DFT results

According to MACE-MPA-0 (machine-learned potential), a (010)-oriented ZnHg3Se2Te2 surface (No. 8) (8.7 Å thick film) has a surface energy σ of 0.1 J/m2. At the PBE+D3(BJ) level, Br substituting for S (site 4 of 4) in MoVS4 (P-3m1) (12.5% Br) shows a unit-cell parameter a of 3.151 Å, a cell parameter along the c axis of 24.10 Å, a doped-site bond distance d_avg, averaged over the 3 nearest neighbours of 2.661 Å and a relative variation of the volume per atom of 2.330 %. According to MACE-MPA-0 (machine-learned potential), AlGa2ScN4 (No. 10) has an arithmetic mean of the Voigt and Reuss shear moduli of 100.6 GPa, a polycrystalline Young's modulus (Hill) of 260.9 GPa, a largest normal-mode wavenumber at the simulation cell's Brillouin-zone center of 653.5 cm^-1, a Poisson's ratio (Voigt–Reuss–Hill average) of 0.296, a polycrystalline P-wave velocity of 7.882 km/s and a transverse acoustic velocity v_T in polycrystalline form of 4.241 km/s. At the revTPSS level, Ag substituting for Cd in CdAl2SO3 (R-3m) (1 in 4) shows a net spin magnetic moment per cell of 0.906 μB and a largest local spin magnetic moment μ_spin of 0.211 μB. At the PBE0@PBE level, 2H-gallium(II) sulfide (at a (0001) biaxial strain of +0.8%) shows a theoretical largest energy gap near the Fermi level of 2.878 eV and a theoretical energy separation between the highest filled and lowest empty states of 2.878 eV. In the lab, unstrained GaS (P63/mmc) shows a band gap of 2.5 eV. According to r2SCAN meta-GGA, Nb2TaTiN4 (No. 156) has a unit-cell parameter a of 2.939 Å and a cell parameter along the c axis of 11.32 Å. At the PET-OMAD-S (machine-learned potential) level, InTe (P63/mmc) (remark: doubtful: it includes the strain energy of another functional's geometry) shows an E_f of -0.3 eV/atom. Experiment gives InTe (I4/mcm) a formation enthalpy of -17.2 kcal/mol (298 K). According to r2SCAN meta-GGA, a (11-20)-oriented TiCs2PCl surface (No. 187) (6.4 Å thick film) has a largest local spin magnetic moment μ_spin of 0.783 μB. According to r2SCAN meta-GGA, Ga2AsSb (No. 156) has a unit-cell parameter a of 4.168 Å and a cell parameter along the c axis of 6.876 Å. At the r2SCAN meta-GGA level, GeSi2O6 (No. 5) shows a unit-cell parameter a of 8.649 Å, a lattice parameter b of 4.903 Å, a cell parameter along the c axis of 5.496 Å, a mass per unit volume of 3.203 g/cm^3, a mean nearest-neighbour distance of 1.631 Å and an average nearest-neighbor distance around Ge (CN = 4) of 1.737 Å. At the revPBE level, a (111)-oriented Cd3Au surface (No. 221) (9.8 Å thick film) (remark: doubtful: it includes the strain energy of another functional's geometry) shows a surface energy σ of 0.1 J/m2. At the PET-MAD-S 1.6 (machine-learned potential) level, a neutral Ga-on-Al antisite (next to 1 N) in Ga2Al2N3P (P3m1) (32-atom cell, from the pure elements) shows a defect formation energy of 0.8 eV. At the DFT (PBEsol) level, a (100)-oriented Ga3AsSb2 surface (No. 44) (8.4 Å thick film) shows a theoretical bandgap energy of 0.7 eV. According to DFT (PBE), a (11-20)-oriented hcp rhenium surface (No. 194) (6.9 Å thick film) has a work function φ of 4.6 eV. In the lab, it shows a work function of 5.08 eV (single crystal, (11-20) face, clean surface, field emission). According to DFT (PBEsol), an indium atom occupying a tin lattice site (In_Sn) in tin carbide (SnC) (No. 119) (-1.5% (001) epitaxial strain, dopant fraction 1/16) has a theoretical largest energy gap near the Fermi level of 0.815 eV and a theoretical energy separation between the highest filled and lowest empty states of 0.000 eV. At the AM05 level, GeAlAsSe (No. 123) (remark: doubtful: it includes the strain energy of another functional's geometry) shows an E_f of -0.2 eV/atom. At the DFT-LDA level, ZnMg4O5 (No. 71) shows an electron effective mass m* of 0.35 m0. At the DFT (PBE) level, Sn3Si2Ge5 (No. 160) shows a density of states N(E) averaged over approximately E_F ± 0.4 eV of 0.057 states/eV per atom. At the DFT (PBE) level, a neutral Cu interstitial in monoclinic LaTaO4 (P21/c) (24-atom cell, from the pure elements) shows a defect formation energy of 3.5 eV. According to r2SCAN meta-GGA, Sn2S3Se (No. 10) has a theoretical largest energy gap near the Fermi level of 1.146 eV and a theoretical energy separation between the highest filled and lowest empty states of 1.146 eV. At the DFT (PBE) level, a (110)-oriented rocksalt zirconium carbide surface (No. 225) (8.3 Å thick film) shows a density of states N(E) averaged over approximately E_F ± 0.2 eV of 0.445 states/eV per atom. At the DFT (PBE) level, Ti3ZrHf2C2N4 (No. 38) shows a mass per unit volume of 8.385 g/cm^3, a mean nearest-neighbour distance of 2.164 Å, a unit-cell parameter a of 4.455 Å, a lattice parameter b of 4.456 Å, a cell parameter along the c axis of 13.40 Å and an average nearest-neighbor distance around Zr (CN = 6) of 2.247 Å. According to r2SCAN meta-GGA, the (100) surface of NaAlGe (P4/nmm) (6.3 Å film) has a density of states N(E) averaged over approximately E_F ± 0.2 eV of 0.278 states/eV per atom. At the rigid-ion Morse (force field) level, a (001)-oriented ZnBa2O3 surface (No. 15) (6.2 Å thick film) shows a surface energy σ of 0.9 J/m2.